Computed values

Task: estimate the HSE06 result for MgB7 (magnesium boride) (#74) (remark: doubtful: it includes the strain energy of another functional's geometry).
Answer: formation energy -0.15 eV/atom

Q: What does LDA give for α-Zn3P2 (remark: doubtful: it includes the strain energy of another functional's geometry)?
A: The formation energy is -0.15 eV/atom.
As measured, it has a formation enthalpy of -165.3 kJ/mol (298 K).

Task: estimate the rev-vdW-DF2 result for In2Ga4SeS5 (#8).
Answer: formation energy -0.64 eV/atom

Task: estimate the rVV10 result for WMoS2Te2 (#6).
Answer: formation energy -0.46 eV/atom

Task: estimate the SevenNet-0 (machine-learned potential) result for Hf2MoTi2S5Se5 (#8) (remark: doubtful: it includes the strain energy of another functional's geometry).
Answer: formation energy -1.18 eV/atom

Task: estimate the r2SCAN result for Ca6Cu14MgZn2Ag (#160).
Answer: formation energy -0.11 eV/atom

Q: What does MACE-MPA-0 (machine-learned potential) give for Co8BC3 (C2/m)?
A: The formation energy is 0.07 eV/atom.

Q: What does PBEsol give for intermetallic Ca2IrRhZn4 (#38)?
A: The formation energy is -0.34 eV/atom.